{"compound": "SnClF3", "space_group": "Cmcm", "system": "at 4 GPa", "method": "HSE06+D3", "ρ_calc [g/cm^3]": 4.276, "mean distance to the closest neighbouring atom [Å]": 1.997, "mean distance between the tin site and the 3 closest atoms [Å]": 1.961}
{"compound": "NbWS₄", "space_group": "#8", "method": "LAK", "electronic density of states near the Fermi level (within about 0.2 eV) [states/eV per atom]": 0.386}
{"compound": "LaLiCdAs₂", "space_group": "#156", "method": "HSE06", "theoretical E_g [eV]": 1.3}
{"compound": "Co₂Pd₂Cu₃", "space_group": "#44", "method": "EAM (force field)", "lowest zone-centre optic mode frequency (negative when imaginary) [cm^-1]": 49.19}